Simulation summary

[PET-OMat-S (machine-learned potential)] In8P2As4BiSb [I-42m]: elastic constant C44 = 29.49 GPa, polycrystalline Poisson's ratio ν (Hill average) = 0.288, longitudinal sound speed in the polycrystalline material = 3.706 km/s, shear sound speed (polycrystalline) = 2.021 km/s, θD^el = 214.0 K
[PET-OMat-S (machine-learned potential)] ZrTiV3Fe [No. 160]: elastic constant C44 = 48.96 GPa, polycrystalline Poisson's ratio ν (Hill average) = 0.360, longitudinal sound speed in the polycrystalline material = 5.782 km/s, shear sound speed (polycrystalline) = 2.703 km/s, θD^el = 366.3 K
[DFT-PBEsol] ZrMnPd6 [No. 123]: elastic constant C44 = 108.9 GPa, polycrystalline Poisson's ratio ν (Hill average) = 0.321, longitudinal sound speed in the polycrystalline material = 5.144 km/s, shear sound speed (polycrystalline) = 2.642 km/s, θD^el = 357.2 K
[MACE-MPA-0 (machine-learned potential)] TaVCo [No. 125]: elastic constant C44 = 44.15 GPa, polycrystalline Poisson's ratio ν (Hill average) = 0.376, longitudinal sound speed in the polycrystalline material = 4.826 km/s, shear sound speed (polycrystalline) = 2.153 km/s, θD^el = 299.2 K
[vdW-DF-C09] AgIn3As2S2 [No. 115]: elastic constant C44 = 21.78 GPa, polycrystalline Poisson's ratio ν (Hill average) = 0.361, longitudinal sound speed in the polycrystalline material = 3.942 km/s, shear sound speed (polycrystalline) = 1.839 km/s, θD^el = 206.3 K
[MACE-MPA-0+D3(BJ) (machine-learned potential)] PtN2O2 [No. 166] (remark: doubtful: it relaxed to a cell whose proportions differ from the given one's by over 8%): elastic constant C44 = 8.39 GPa, polycrystalline Poisson's ratio ν (Hill average) = 0.267
[PET-OMat-S (machine-learned potential)] CoAuCu2In8 [No. 139]: elastic constant C44 = 23.85 GPa, polycrystalline Poisson's ratio ν (Hill average) = 0.325, longitudinal sound speed in the polycrystalline material = 3.308 km/s, shear sound speed (polycrystalline) = 1.684 km/s, θD^el = 200.8 K
[MACE-MPA-0 (machine-learned potential)] Y4HfNi5 [No. 123]: elastic constant C44 = 20.32 GPa, polycrystalline Poisson's ratio ν (Hill average) = 0.347, longitudinal sound speed in the polycrystalline material = 4.115 km/s, shear sound speed (polycrystalline) = 1.991 km/s, θD^el = 249.7 K
[MACE-MPA-0 (machine-learned potential)] ScVCr2O6 [No. 146] (remark: not the ground state): elastic constant C44 = 96.20 GPa, polycrystalline Poisson's ratio ν (Hill average) = 0.310, longitudinal sound speed in the polycrystalline material = 8.187 km/s, shear sound speed (polycrystalline) = 4.299 km/s, θD^el = 646.6 K
[PET-OMat-S (machine-learned potential)] Ru3Ir2Co5 [No. 156]: elastic constant C44 = 103.9 GPa, polycrystalline Poisson's ratio ν (Hill average) = 0.277, longitudinal sound speed in the polycrystalline material = 5.631 km/s, shear sound speed (polycrystalline) = 3.128 km/s, θD^el = 444.3 K
[MACE-MPA-0 (machine-learned potential)] Zr3Ni4 [No. 139]: elastic constant C44 = 47.93 GPa, polycrystalline Poisson's ratio ν (Hill average) = 0.312, longitudinal sound speed in the polycrystalline material = 4.796 km/s, shear sound speed (polycrystalline) = 2.507 km/s, θD^el = 332.2 K
[PET-OMat-S (machine-learned potential)] Co4PdAl5 [No. 123]: elastic constant C44 = 117.0 GPa, polycrystalline Poisson's ratio ν (Hill average) = 0.276, longitudinal sound speed in the polycrystalline material = 6.645 km/s, shear sound speed (polycrystalline) = 3.693 km/s, θD^el = 532.0 K